Task: estimate the HSE06 on r2SCAN geometries result for a Ga atom (neighbours O at 1.81, 1.88, 1.90 and 2.25 Å; H at 1.66 Å; nearest metal Zn at 2.75 Å; 1.66 Å from the defect) at an O vacancy holding one H (charge -1; as H on metal; the missing O was bonded to 2 Ga and 1 Zn; nearest metals Zn at 1.7 Å, Ga at 1.9 Å, Zn at 2.5 Å, Zn at 3.0 Å and Ga at 3.1 Å) in amorphous Ga-Zn-O with Ga:Zn = 1:1 (remark: such values missed their lab check; a learned potential made the glass; metals trap two of the electrons; includes a lasting rearrangement of the glass).
Answer: quadrupole interaction constant C_Q of the ⁷¹Ga nucleus -18.5 MHz and electric field gradient asymmetry parameter 0.13

Q: What does HSE06 on r2SCAN geometries give for a Ga atom (bonded to 4 O at 1.83 to 1.94 Å) in amorphous mixed oxide of indium, gallium and zinc in the atomic proportions 1:3:6 (defect-free, melt-quenched sample 8) (remark: such values missed their lab check; a learned potential made the glass)?
A: The quadrupole interaction constant C_Q of the ⁷¹Ga nucleus is -11.4 MHz.

Task: estimate the LAK on r2SCAN geometries result for a Ga atom (bonded to 4 O; 3.25 Å from the defect) at interstitial H (charge -1; as H on metal; nearest metals In at 1.8 Å, Ga at 1.9 Å, Ga at 2.6 Å, In at 2.7 Å and Ga at 3.2 Å) in amorphous In-Ga-O with In:Ga = 1:2 (remark: such values missed their lab check; a learned potential made the glass; usually not the lowest form at this charge).
Answer: quadrupole interaction constant C_Q of the ⁷¹Ga nucleus -9.8 MHz

Task: estimate the HSE06 on r2SCAN geometries result for a Ga atom (bonded to 5 O at 1.89 to 1.99 Å) in amorphous mixed oxide of indium, gallium and zinc in the atomic proportions 1:4:1 (defect-free, melt-quenched sample 3) (remark: such values missed their lab check; a learned potential made the glass).
Answer: quadrupole interaction constant C_Q of the ⁷¹Ga nucleus 25.0 MHz